DFT results

At the optB88-vdW//rev-vdW-DF2 level, Al(C2H5)(MeCp) adsorbed on Al-terminated D023-ZrAl3(110) (remark: the same calculation in rev-vdW-DF2 missed its lab check; some starts fell apart, so it may be short-lived) shows a reaction energy of formation from solid aluminum, gaseous CH4 and gaseous H2 of 6.23 eV.
At the HSE06 (relaxed in HSE06) level, a single Cl-for-O substitution in an amorphous oxide with cation composition In:Ga:Zn = 1:4:1 (n-type limit (EF at the CBM), ½Cl2 and ½O2 reservoirs, O site with pre-defect bonds Ga–O 1.85, 1.90, 2.13 Å and Zn–O 2.20 Å) (remark: a learned potential made the glass; not checked against measurements; one site in one model) shows a defect formation energy E^f[X^q] for q = +1 of 2.98 eV and a defect formation energy E^f[X^q] for q = -1 of 3.24 eV.
At the optB88-vdW//rev-vdW-DF2 level, Cu(CH3C(CH2)CH3) adsorbed on Al/Cu-terminated θ-CuAl2(101) (remark: the same calculation in rev-vdW-DF2 missed its lab check) shows a reaction energy of formation from solid copper, gaseous CH4 and gaseous H2 of 2.62 eV.
At the r2SCAN meta-GGA level, N interstitial defect near the interface between SiO2 and the underlying Si3N4 (site in a-SiO2 at 1.2 Å from interface no. 1, bound to 1 N in the +3 state and to 3 Si in the -3 state, Fermi energy at the a-Si3N4 valence band edge, vs. N2 molecules) (remark: one site in one model; the defect moves or rebonds away from this site; not checked against measurements) shows an E^f (q = 0) of 2.75 eV.
At the HISS level, N substituting for O near the a-HfO2/a-InGa3Zn2O8 interface (5.5 Å into the amorphous HfO2 from interface 1, at a site bonded to 4 Hf, Fermi level at the VBM of amorphous InGa3Zn2O8, against N2 molecules and O2 molecules) (remark: one site in one model; includes a wider rearrangement of the stack; not converged with the cell's size; not checked against measurements) shows an E^f (q = +5) of -9.43 eV and an E^f (q = +4) of -7.05 eV.
According to r2SCAN meta-GGA, H_i at the Si3N4/Al0.25Ga0.75N interface for both polarities of Al0.25Ga0.75N (2.0 Å into the amorphous Si3N4 from interface 2, the N face, (000-1), of Al0.25Ga0.75N against Si3N4, bonded to 1 N at charge +1, bonded to 1 N at charge -1, Fermi level at the VBM of Al0.25Ga0.75N, against H2 molecules) (remark: one site in one model; includes a wider rearrangement of the stack; the defect moves or rebonds away from this site; the H stays a proton, with its electrons on the stack's own atoms; not converged with the cell's size; not checked against measurements) has an E^f (q = -1) of 0.79 eV.
At the r²SCAN+rVV10 level, a molybdenum vacancy near the interface of amorphous SiO2 on monolayer MoS2 (3.1 Å into the monolayer MoS2 from interface 2, at a site bonded to 6 S, Fermi level at the VBM of monolayer MoS2, against bcc Mo) (remark: one site in one model; includes a wider rearrangement of the stack; the carrier is trapped on other atoms nearby; not converged with the cell's size; not checked against measurements) shows an E^f (q = 0) of 7.54 eV.
At the r2SCAN meta-GGA level, an interstitial O2 molecule in amorphous In-Ga oxide (In:Ga = 2:1) (at a site beside a void where it rests at charge 0 as a triplet O2 molecule, with O bonded to In at 2.33 Å, In at 2.52 Å, and O bonded to In at 2.64 Å, In at 2.65 Å, Fermi level at the conduction band minimum, against O2 gas) (remark: a learned potential made the glass; not checked against measurements, and a related check on crystals missed; without dispersion; one site in one model) shows a defect formation energy E^f[X^q] for q = -1 of 0.80 eV and a defect formation energy E^f[X^q] for q = -2 of 0.23 eV.